Computed values

Formula	Space group	System	Method	Remark	Result
complexation equilibrium [AlF(H2O)5]²⁺ + F⁻ ⇌ [AlF2(H2O)4]⁺ + H2O in water	-	-	ωB97M-V/SMD//B3LYP-D4 with 12 explicit outer waters	this method missed its lab check; the method's mean absolute error on like measurements is 1.8 log units	log10 of the association constant at 25 °C 5.2; standard Gibbs free energy of reaction at 25 °C -29.6 kJ mol⁻¹
B-doped Si3Ge (P-4m2, 1.5×10²¹ cm⁻³, 12.5% of Ge sites substituted)	-	ordered alloy phase, periodic dopants in the neutral charge state, undoped r2SCAN lattice vectors, spin-orbit effects omitted	HSE06 on r²SCAN geometries	not checked against measurements	ΔE_VBM (doped minus undoped, host cores aligned) 0.157 eV; unfolded spectral weight of the valence band maximum 98 %; B character of the VBM 3.7 %; doping-induced conduction band edge shift (aligned at the host cores) 0.129 eV; spectral weight retained by the conduction band edge 82 %; B-projected weight of the conduction-band edge 0.9 %
titanium trialuminide	I4/mmm	tin at the aluminum position, lowest-energy inequivalent site, rich limits bounded by the elemental phases or spontaneous vacancy formation, competing compounds not considered	r²SCAN	not checked against measurements	solution energy of Sn under Ti-rich conditions, relative to bulk Sn -0.21 eV; solution energy of Sn under Al-rich conditions, relative to bulk Sn 0.37 eV
gallium mononitride	-	defect pair of boron at the gallium position and phosphorus at the nitrogen position, charge 0, atom: Ga with 3 N at 1.93 to 1.94 Å and 1 P at 2.23 Å, 2.2 Å from the defect	PBEsol ΔSCF on r²SCAN geometries	such values missed their lab check, which had only other elements	E_B(Ga 2p) − E_B(Ga 2p, perfect crystal) -0.16 eV
amorphous InGaZnO4 of low density (5.53 g/cm³)	-	In atom (bonded to 4 O; to 5 O without the defect; 3.31 Å from the defect) at an O vacancy holding one H (charge -1; as H on metal; the missing O was bonded to 2 In and 1 Zn; nearest metals Zn at 1.7 Å, In at 1.7 Å, In at 2.3 Å, Zn at 3.2 Å and In at 3.3 Å)	r²SCAN	not checked against measurements; a learned potential made the glass; metals trap two of the electrons, and in HSE06 such forms are almost never as stable as charge +1; without the cell's charged background, about 0.2 eV higher per unit of positive charge; with the core hole its sign may differ	In 1s binding energy shift in the initial-state approximation, relative to the In mean in the pristine film 0.48 eV; initial-state indium 1s core-electron binding energy minus that of the same atom without the defect -0.01 eV
one Ag atom on a free-standing pristine ZrS2 monolayer with the octahedral 1T structure	-	-	r²SCAN+rVV10	this method missed its lab check	E_ads at the most favorable site, referenced to the isolated atom, positive for binding 1.73 eV; energy of the Ag atom at its global minimum site, bulk Ag as reference 1.44 eV
baddeleyite-type hafnium(IV) oxide	-	gold at the hafnium position, charge 0, spin 1/2, about C1 symmetry, nucleus: Hf with 7 O at 2.04 to 2.26 Å, 2.1 Å from the atom with the most spin	HSE06	this charge is never the stable one; the isotropic part lacks core polarization	¹⁷⁷Hf A-tensor eigenvalue of smallest magnitude -18.3 MHz; ¹⁷⁷Hf HFC principal value A_ii (second largest in magnitude) -19.1 MHz; principal component of A(¹⁷⁷Hf) with the largest absolute value -21.3 MHz
W(110) with 0.9 Br/nm² on the terrace	-	etch step *W + *Br → WBr(g) (the W is an adatom, and takes Br from the terrace), surface unit cell of 1.13 nm²	rev-vdW-DF2//r²SCAN+rVV10	not checked against measurements; a higher saddle may lie on the way	activation energy E_a 0.44 eV; energy barrier of the back reaction from the adsorbed products 0.11 eV
supported Zn_4 cluster on a single layer of WSe2	-	lowest-energy 3D or upright configuration	r²SCAN+rVV10	-	r_min(Zn-Zn) within the cluster 2.59 Å; shortest distance to a surface Se atom 3.40 Å; cluster charge by Bader (QTAIM) partitioning 0.13 e; m_s of the cluster (Hirshfeld, net) 0.0 μ_B; adhesion energy of the cluster to the support, without cluster relaxation energy (positive = attractive) 0.55 eV
nitrided SiO2 on the polar faces of 4H-SiC	-	C atom (bonded to 4 Si at 1.82 to 2.01 Å; 1.8 Å from the defect's centre; 1.2 Å into the 4H-SiC from the interface at the Si face (0001) of 4H-SiC) at a Si dangling bond (backed by three C) (charge +1; 1.1 Å into the 4H-SiC from the interface at the Si face (0001) of 4H-SiC) in a stack	r²SCAN ΔSCF on HSE06 geometries	atoms' shifts narrowly missed their lab check; one small model of the interface	C 1s core-level shift (CLS) referenced to the average binding energy inside the 4H-SiC with the defect absent 1.23 eV
beta-Si3N4 (0001) surface, 6.0 NH2/nm² + 6.0 NH/nm²	-	reaction N-Zr(C5H5)(NMe2)2* + NH3 → N-Zr(C5H5)(NH2)(NMe2)* + HNMe2 (co-reactant's ligand exchange; following N-H* + ZrCp(NMe2)3 → N-Zr(C5H5)(NMe2)2* + HNMe2; the grafted Zr is bonded to one NH of the surface), surface cell area 1.50 nm²	transition-state theory on ωB97M-V//r²SCAN+rVV10 with a CCSD(T) cluster correction	r2SCAN+rVV10 missed its lab check on barriers	log10 of the reaction rate per free site in s⁻¹ from the gas at 1 Torr and 100 °C -3.8; log10 of the reaction rate per free site in s⁻¹ from the gas at 1 Torr and 200 °C -2.5; log10 of the reaction rate per free site in s⁻¹ from the gas at 1 Torr and 300 °C -1.7; log10 of the reaction rate per free site in s⁻¹ from the gas at 1 Torr and 400 °C -1.1; common logarithm of the rate constant in s⁻¹ for the adsorbed reactant to cross the barrier at 100 °C 3.8; common logarithm of the rate constant in s⁻¹ for the adsorbed reactant to cross the barrier at 200 °C 5.8
adsorbate cyclo[C(CH2CH3)CH2CH2CHCH] on a CoSi2(110) slab with Co and Si both in the terminating layer	-	-	rev-vdW-DF2	-	shortest C-Co distance (adsorbate C, surface Co) 2.17 Å; shortest C-Si distance (adsorbate C, surface Si) 1.94 Å; d_max(C-C) within the adsorbate 1.55 Å
reaction Ru(Me-amd)2(CO)2(g) + 1/2 SiH(CH3)3(g) → Ru(s) + 1/2 Si(CH3)3(N(C(CH3)(NCH3))(CH3))(g) + 2 CH3NHCHCH2(g) + 2 CO(g) + 1/2 N2(g)	-	Me-amd: N,N'-dimethylacetamidinate	r²SCAN+rVV10//rev-vdW-DF2	this method missed its lab check, putting depositions too far uphill	electronic energy of reaction 2.75 eV; Gibbs free energy change at 200 °C for gaseous reactants and products each at 1 bar 0.13 eV; Gibbs free energy change at 300 °C for gaseous reactants and products each at 1 bar -0.38 eV; Gibbs free energy change at 400 °C for gaseous reactants and products each at 1 bar -0.89 eV
amorphous indium gallium zinc oxide with an atomic ratio of In:Ga:Zn = 1:3:2	-	Zn atom (with a share of the trapped electrons; neighbours O at 1.97 and 2.02 Å; nearest metal In at 2.72 Å; 1.66 Å from the defect) at an O vacancy (charge 0; the missing O was bonded to 1 In, 1 Ga and 1 Zn; nearest metals Zn at 1.7 Å, In at 2.0 Å, Ga at 2.6 Å, Zn at 3.2 Å and Ga at 3.6 Å)	r²SCAN	such values missed their lab check; a learned potential made the glass	C_Q (e²qQ/h) of ⁶⁷Zn 36.5 MHz; quadrupolar asymmetry parameter η_Q 0.36
amorphous indium gallium zinc oxide with an atomic ratio of In:Ga:Zn = 2:1:2	-	In atom (neighbours O at 2.12, 2.16, 2.18, 2.19, 2.20 and 2.24 Å; nearest metal In at 3.14 Å; 5.31 Å from the defect) at an O vacancy (charge +1; the missing O was bonded to 1 In and 3 Zn; nearest metals In at 2.2 Å, Zn at 2.2 Å, Zn at 2.3 Å, Zn at 2.5 Å and Zn at 3.7 Å)	HSE06 on r²SCAN geometries	a learned potential made the glass; it may ionize in a larger cell; this form is never the stable one in HSE06	integrated s spin density within the atom's PAW sphere 0.004 electrons; α minus β p-electron population in the atom's PAW sphere 0.000 electrons; d-orbital spin population in the atom's PAW sphere 0.000 electrons
gas-phase reaction SnH3(vinyl) → SnH4 + C2H2	-	-	transition-state theory on r²SCAN-D4//PBE0-D3(BJ)	not checked against measurements	log10[k∞(200 °C)/s⁻¹] -22.6; log10[k∞(300 °C)/s⁻¹] -16.2; log10[k∞(400 °C)/s⁻¹] -11.6